DFT results

Formula & Space group & Theory & E_f [eV atom⁻¹] & experiment \\
\hline
RuCa3NaO6 & R-3c & DFT-r2SCAN & -2.46 & - \\
h-BN-type ZnO & P63/mmc & r2SCAN+rVV10 & -1.61 & ZnO (zincite, P63mc): formation enthalpy -350.7 kJ/mol (298 K) \\
Mg2Si2SbP3 & C2 & DFT-HSE06 & -0.37 & - \\
Nb8TlLi23O32 & Cm & DFT-HSE06 & -2.41 & - \\
B20 AlPt & - & DFT (LDA) & -1.08 & formation enthalpy -47.95 kcal/mol, or -1.04 eV/atom (298 K) \\
palmierite-type Ba3P2O8 & - & DFT-r2SCAN & -3.15 & formation enthalpy -992 kcal/mol (298 K) \\
Co2Zr3Sc & Fd-3m & DFT-r2SCAN & -0.08 & - \\
Mo15TaY16O48 & P-1 & DFT-HSE06 & -2.69 & - \\
SrCa4O5 & R-3m & DFT-r2SCAN & -3.15 & - \\
Hg3Te2Se & Cc & r2SCAN+rVV10 & -0.18 & - \\
Hf3BTe3 & P21/m & DFT-r2SCAN & -0.89 & - \\
Zn2Ta2O7 & Fd-3m & DFT-r2SCAN & -2.38 & - \\